DFT results

Task: estimate the r2SCAN+rVV10 result for LaTh in P4/mmm, No. 123.
Answer: net spin moment 0.0 μ_B/atom